Simulation summary

monoclinic hafnia, H at an interstitial site complexed with Ti incorporated on the Hf sublattice (Hᵢ–Ti_Hf), net spin 0 μB at charge -1 and 1 μB at charge -2, in a metastable form at charge -2; DD-r2SCAN (remark: one charge is never the lowest (negative U); the pair isn't bound at some charges; such values missed their lab check); lattice relaxation energy in charge state -1, starting from the relaxed structure of charge state -2 1.23 eV; Huang–Rhys factor on the q = -1 potential energy surface, starting from the q = -2 structure 30; effective vibrational quantum ħΩ at charge -1 along the generalized coordinate Q between charge states -1 and -2 35 meV; lattice relaxation energy in charge state -2, starting from the relaxed structure of charge state -1 1.25 eV; Huang–Rhys factor on the q = -2 potential energy surface, starting from the q = -1 structure 28; effective vibrational quantum ħΩ at charge -2 along the generalized coordinate Q between charge states -1 and -2 39 meV